PBEsol run on wurtzite beryllium selenide in P6_3mc, -1.5% biaxial strain in the (11-20) plane finished: E_strained − E_unstrained = 5.067 meV/atom, mean biaxial stress (tension positive) = -2.778 GPa
BEEF-vdW run on HfLi2Se5Sr2 in C2/m, -1% biaxial strain in the (001) plane (remark: doubtful: the cell may not be fully relaxed) finished: E_strained − E_unstrained = 1.636 meV/atom
Stillinger-Weber (force field) run on Cd3Hg2S5 in R3m, -3% uniaxial strain along [0001] finished: E_strained − E_unstrained = 6.929 meV/atom, axial stress under uniaxial loading (tensile positive) = -2.931 GPa
rigid-ion Morse (force field) run on CaZn7O8 in P3m1, +0.75% biaxial strain in the (10-10) plane finished: E_strained − E_unstrained = 0.504 meV/atom, mean biaxial stress (tension positive) = 0.875 GPa
PBEsol run on SiC (carborundum) in Imm2, -1.6% biaxial strain in the (100) plane finished: E_strained − E_unstrained = 9.734 meV/atom, mean biaxial stress (tension positive) = -9.136 GPa
LDA run on zinc-blende SiGe in F-43m, +2% biaxial strain in the (110) plane finished: E_strained − E_unstrained = 9.655 meV/atom, mean biaxial stress (tension positive) = 3.616 GPa
PET-OMat-S (machine-learned potential) run on rutile germanium(IV) oxide, +1% uniaxial strain along [110] finished: E_strained − E_unstrained = 1.040 meV/atom, axial stress under uniaxial loading (tensile positive) = 3.384 GPa
PBEsol run on AgCd2GaTe4 in I-42m, +1% biaxial strain in the (001) plane finished: E_strained − E_unstrained = 0.873 meV/atom, mean biaxial stress (tension positive) = 0.433 GPa
PBEsol run on La4O4Se3 in Amm2, -2.4% biaxial strain in the (010) plane, other dimensions held finished: E_strained − E_unstrained = 14.42 meV/atom, mean biaxial stress (tension positive) = -4.985 GPa
rSCAN run on full-Heusler AuBa2Sb, +1.5% biaxial strain in the (001) plane finished: E_strained − E_unstrained = 3.702 meV/atom, mean biaxial stress (tension positive) = 1.116 GPa
BEEF-vdW run on wurtzite cadmium(II) selenide, +2% uniaxial strain along [1-100], other dimensions held finished: E_strained − E_unstrained = 1.727 meV/atom, axial stress under uniaxial loading (tensile positive) = 1.176 GPa
vdW-DF-C09 run on MgTe2Zn in Pmc2_1, -2.4% biaxial strain in the (100) plane finished: E_strained − E_unstrained = 7.189 meV/atom, mean biaxial stress (tension positive) = -1.443 GPa
SOGGA11 run on B3N2P in Imm2, +3.6% biaxial strain in the (100) plane finished: E_strained − E_unstrained = 42.22 meV/atom, mean biaxial stress (tension positive) = 23.69 GPa
Stillinger-Weber (force field) run on CdZn4Se5 in R3m, -2.25% biaxial strain in the (0001) plane finished: E_strained − E_unstrained = 8.964 meV/atom, mean biaxial stress (tension positive) = -2.646 GPa
PBEsol run on ferroelectric LiNbO3 in R3c, -1% biaxial strain in the (11-20) plane finished: E_strained − E_unstrained = 1.635 meV/atom, mean biaxial stress (tension positive) = -2.530 GPa
PBEsol run on Al3InP2Sb2 in R3m, +0.5% biaxial strain in the (0001) plane finished: E_strained − E_unstrained = 0.511 meV/atom, mean biaxial stress (tension positive) = 0.643 GPa
rVV10 run on AlBiBrS4Sb in Cm, -0.8% biaxial strain in the (001) plane finished: E_strained − E_unstrained = 0.823 meV/atom, mean biaxial stress (tension positive) = -0.683 GPa
SG4 run on Ge2SiSn in P3m1, +4.5% uniaxial strain along [1-100] finished: E_strained − E_unstrained = 14.59 meV/atom, axial stress under uniaxial loading (tensile positive) = 4.101 GPa
r2SCAN+rVV10 run on AlBN2 in Pm, +2% uniaxial strain along [100] finished: E_strained − E_unstrained = 2.645 meV/atom, axial stress under uniaxial loading (tensile positive) = 4.417 GPa
PBEsol run on GeO4Ti in I-4m2, +2% biaxial strain in the (001) plane, other dimensions held finished: E_strained − E_unstrained = 11.02 meV/atom, mean biaxial stress (tension positive) = 8.038 GPa
Stillinger-Weber (force field) run on Cd2HgS4Zn in R3m, +2% uniaxial strain along [1-100] finished: E_strained − E_unstrained = 2.843 meV/atom, axial stress under uniaxial loading (tensile positive) = 1.947 GPa
BEEF-vdW run on MgBiO3 in R-3, +2% biaxial strain in the (10-10) plane, other dimensions held finished: E_strained − E_unstrained = 7.879 meV/atom, mean biaxial stress (tension positive) = 4.591 GPa
PBEsol run on Al2In3P4Sb in Imm2, -0.8% uniaxial strain along [100] finished: E_strained − E_unstrained = 0.464 meV/atom, axial stress under uniaxial loading (tensile positive) = -0.748 GPa
PBEsol+D3(BJ) run on Al2BP3 in I-4m2, +4.5% shear strain between [001] and [110] finished: E_strained − E_unstrained = 7.091 meV/atom, shear stress τ = 2.999 GPa
PET-OMAD-S (machine-learned potential) run on Al3As2P in P3m1, +2% uniaxial strain along [1-100], other dimensions held finished: E_strained − E_unstrained = 3.493 meV/atom, axial stress under uniaxial loading (tensile positive) = 2.527 GPa
rVV10 run on CuAgAl2C2O2Cl8 in P1, +1.5% uniaxial strain along [010], other dimensions held finished: E_strained − E_unstrained = 0.515 meV/atom, axial stress under uniaxial loading (tensile positive) = 0.455 GPa
CHGNet 0.3.0 (machine-learned potential) run on cubic distrontium silicide, -1.6% biaxial strain in the (001) plane finished: E_strained − E_unstrained = 3.249 meV/atom, mean biaxial stress (tension positive) = -0.852 GPa
CHGNet 0.3.0+D3(BJ) (machine-learned potential) run on orthorhombic lanthanum gallium oxide, +1.5% biaxial strain in the (001) plane, other dimensions held finished: E_strained − E_unstrained = 5.886 meV/atom, mean biaxial stress (tension positive) = 4.774 GPa
HSE06 run on AgBaGa3 in I4mm, +1.6% biaxial strain in the (001) plane (remark: doubtful) finished: E_strained − E_unstrained = 2.166 meV/atom
PET-OMAD-S (machine-learned potential) run on In4MgO8Zn in F-43m, -2.25% uniaxial strain along [111], other dimensions held finished: E_strained − E_unstrained = 4.845 meV/atom, axial stress under uniaxial loading (tensile positive) = -5.499 GPa
LDA run on CaAgRhH6 in F-43m, -0.75% uniaxial strain along [001] finished: E_strained − E_unstrained = 0.128 meV/atom, axial stress under uniaxial loading (tensile positive) = -0.614 GPa
r2SCAN run on AsCdInS in R3m, +0.75% uniaxial strain along [0001] finished: E_strained − E_unstrained = 0.342 meV/atom, axial stress under uniaxial loading (tensile positive) = 0.629 GPa